DFT results

* RaPb2BrF5 (space group P4/nmm): r2SCAN meta-GGA avg. Bader vol. (Ra) 25.8 Å3, avg. Bader vol. (Pb) 22.6 Å3, avg. Bader vol. (Br) 37.6 Å3, avg. Bader vol. (F) 13.8 Å3
* CaCoSi3 (space group Cmmm, #65): r2SCAN meta-GGA avg. Bader vol. (Ca) 12.5 Å3, avg. Bader vol. (Co) 15.8 Å3, avg. Bader vol. (Si) 18.3 Å3
* Li2CaMg2Si2 (space group R-3m, #166): r2SCAN meta-GGA avg. Bader vol. (Li) 3.7 Å3, avg. Bader vol. (Ca) 15.7 Å3, avg. Bader vol. (Mg) 7.4 Å3, avg. Bader vol. (Si) 50.3 Å3
* Hf3Rh2CuAl3 (space group P-62m, #189): r2SCAN meta-GGA avg. Bader vol. (Hf) 14.0 Å3, avg. Bader vol. (Rh) 25.1 Å3, avg. Bader vol. (Cu) 23.6 Å3, avg. Bader vol. (Al) 11.1 Å3
* AgTiVO5 (space group C2/c, #15): r2SCAN meta-GGA avg. Bader vol. (Ag) 18.2 Å3, avg. Bader vol. (Ti) 6.9 Å3, avg. Bader vol. (V) 7.4 Å3, avg. Bader vol. (O) 13.6 Å3
* Ce3Ru2In3 (space group C2/m): r2SCAN meta-GGA avg. Bader vol. (Ce) 23.0 Å3, avg. Bader vol. (Ru) 22.0 Å3, avg. Bader vol. (In) 28.1 Å3
* BaSr2Np3N8 (space group R3m): r2SCAN meta-GGA avg. Bader vol. (Ba) 28.9 Å3, avg. Bader vol. (Sr) 19.6 Å3, avg. Bader vol. (Np) 16.0 Å3, avg. Bader vol. (N) 16.9 Å3
* RbBiSn2Cl8 (space group P-1, #2): r²SCAN+rVV10 avg. Bader vol. (Rb) 28.4 Å3, avg. Bader vol. (Bi) 20.6 Å3, avg. Bader vol. (Sn) 26.1 Å3, avg. Bader vol. (Cl) 32.8 Å3
* YCuOTe (space group P4/nmm, #129): r2SCAN meta-GGA avg. Bader vol. (Y) 13.9 Å3, avg. Bader vol. (Cu) 14.1 Å3, avg. Bader vol. (O) 13.3 Å3, avg. Bader vol. (Te) 33.1 Å3
* Hf2IrPd (space group Cmcm, #63): r2SCAN meta-GGA avg. Bader vol. (Hf) 13.4 Å3, avg. Bader vol. (Ir) 25.5 Å3, avg. Bader vol. (Pd) 20.8 Å3
* C16H20MnN2O18 (space group P-1): r²SCAN+U+rVV10 avg. Bader vol. (N) 6.8 Å3, avg. Bader vol. (H) 3.0 Å3, avg. Bader vol. (Mn) 10.0 Å3, avg. Bader vol. (C) 8.6 Å3, avg. Bader vol. (O) 16.4 Å3
* C8H7CoNO5 (space group P-1): r²SCAN+rVV10 avg. Bader vol. (N) 11.9 Å3, avg. Bader vol. (H) 4.0 Å3, avg. Bader vol. (Co) 9.8 Å3, avg. Bader vol. (C) 8.7 Å3, avg. Bader vol. (O) 15.8 Å3
* LaRhAs (space group P-6m2): r2SCAN meta-GGA avg. Bader vol. (La) 21.4 Å3, avg. Bader vol. (Rh) 22.2 Å3, avg. Bader vol. (As) 22.6 Å3
* BaAu4Ge12 (space group Im-3): r2SCAN meta-GGA avg. Bader vol. (Ba) 25.0 Å3, avg. Bader vol. (Au) 23.1 Å3, avg. Bader vol. (Ge) 19.1 Å3
* CaAgGe2O6 (space group C2/c): r2SCAN meta-GGA avg. Bader vol. (Ag) 17.2 Å3, avg. Bader vol. (Ca) 11.5 Å3, avg. Bader vol. (Ge) 8.0 Å3, avg. Bader vol. (O) 15.4 Å3
* Ti2Sn (space group Pnma): r2SCAN meta-GGA avg. Bader vol. (Ti) 13.9 Å3, avg. Bader vol. (Sn) 27.5 Å3
* Ti3Cu2Zn (space group P2/m, #10): r2SCAN meta-GGA avg. Bader vol. (Ti) 11.7 Å3, avg. Bader vol. (Cu) 17.4 Å3, avg. Bader vol. (Zn) 17.8 Å3
* Cs2Cu2Si8O19 (space group P21/m): r²SCAN+U avg. Bader vol. (Cs) 37.1 Å3, avg. Bader vol. (Cu) 14.6 Å3, avg. Bader vol. (Si) 2.8 Å3, avg. Bader vol. (O) 18.1 Å3
* CaSc3Pt8 (space group R3m, #160): r2SCAN meta-GGA avg. Bader vol. (Ca) 12.3 Å3, avg. Bader vol. (Sc) 11.5 Å3, avg. Bader vol. (Pt) 20.7 Å3
* Ba2GaRuO6 (space group Fm-3m, #225): r2SCAN meta-GGA avg. Bader vol. (Ba) 20.1 Å3, avg. Bader vol. (Ga) 7.1 Å3, avg. Bader vol. (Ru) 9.8 Å3, avg. Bader vol. (O) 11.7 Å3
* BaLa4Cr4TiO15 (space group Cmmm, #65): r²SCAN+U avg. Bader vol. (Ba) 20.0 Å3, avg. Bader vol. (La) 17.6 Å3, avg. Bader vol. (Cr) 7.1 Å3, avg. Bader vol. (Ti) 6.5 Å3, avg. Bader vol. (O) 11.4 Å3
* Cs4Au3 (space group I-43d, #220): r2SCAN meta-GGA avg. Bader vol. (Cs) 40.9 Å3, avg. Bader vol. (Au) 50.6 Å3
* ScTi3Ni4 (space group R-3m, #166): r2SCAN meta-GGA avg. Bader vol. (Sc) 11.0 Å3, avg. Bader vol. (Ti) 10.3 Å3, avg. Bader vol. (Ni) 17.8 Å3
* Ti2NbPt3 (space group Imma): r2SCAN meta-GGA avg. Bader vol. (Ti) 9.8 Å3, avg. Bader vol. (Nb) 13.5 Å3, avg. Bader vol. (Pt) 20.2 Å3